Simulation summary

an O vacancy with added S near the interface of amorphous HfO2 on amorphous In2O3, 0.6 Å into the amorphous In2O3 from interface 1 by HISS (remark: one site in one model; one charge is only metastable; the glass itself may hold the carrier; includes a wider rearrangement of the stack; the same calculation in HSE06 missed its lab check) → defect level (+2/+1) above E$_{V}$ of a-In$_{2}$O$_{3}$ 3.41 eV